Computed values

the gas-phase dissociative electron attachment e⁻ + C3F6 → CF3CFCF + F⁻, parent molecule: hexafluoropropene
functional: r2SCAN-D4//ωB97X-D3(BJ)
remark: not checked against measurements
thermodynamic energy threshold E_thr at 0 K: 2.01 eV

gas-phase DEA channel Se(NH2) + e⁻ → Se⁻ + NH2
functional: B2GP-PLYP-D3(BJ)//ωB97X-D3(BJ)
remark: not checked against measurements
thermodynamic energy threshold E_thr at 0 K: 0.75 eV

GeI⁻ formation by electron attachment to gas-phase GeFI with loss of a neutral fluorine atom
functional: r2SCAN-D4//ωB97X-D3(BJ)
remark: not checked against measurements
thermodynamic energy threshold E_thr at 0 K: 3.69 eV

gas-phase dissociative ionization e⁻ + ZrF2(NMe2) → ZrF(NMe2) + F⁺ + 2 e⁻
functional: ωB97M-V//ωB97X-D3(BJ)
remark: not checked against measurements; a ground state's spin is unsure
thermodynamic energy threshold E_thr at 0 K: 24.49 eV

gas-phase dissociative ionization e⁻ + As(tBu) → As + tBu⁺ + 2 e⁻
functional: ωB97M-V//ωB97X-D3(BJ)
remark: not checked against measurements
thermodynamic energy threshold E_thr at 0 K: 8.68 eV

the gas-phase dissociative electron attachment e⁻ + SiH2(OSiH3) → SiH2⁻ + SiH3O
functional: ωB97M-V//ωB97X-D3(BJ)
remark: not checked against measurements
thermodynamic energy threshold E_thr at 0 K: 3.34 eV

ion-pair production in the gas phase (e + Rh(PF3)2 → Rh(PF3)⁺ + PF3⁻ + e)
functional: ωB97M-V//ωB97X-D3(BJ)
remark: not checked against measurements
thermodynamic energy threshold E_thr at 0 K: 9.41 eV

ZnH⁻ formation by electron attachment to gas-phase ZnHCl with loss of a neutral chlorine atom
functional: r2SCAN-D4//ωB97X-D3(BJ)
remark: not checked against measurements
thermodynamic energy threshold E_thr at 0 K: 3.87 eV